First-principles data

Ca2ScC3 (space group Immm) by HSE06 hybrid DFT (remark: without LO-TO splitting) -> highest zone-center phonon frequency 1454 cm⁻¹
rhombohedral Ti₃In₂ (space group R3̄m) by r2SCAN meta-GGA (remark: doubtful; without LO-TO splitting) -> highest zone-center phonon frequency 243 cm⁻¹
inverse perovskite Sc₃InN by PET-MAD-S 1.6 (machine-learned potential) (remark: without LO-TO splitting) -> highest zone-center phonon frequency 450 cm⁻¹
tetragonal Cu₂CdTiS₄ (space group I4̄2m) by GGA-PBEsol (remark: without LO-TO splitting) -> highest zone-center phonon frequency 413 cm⁻¹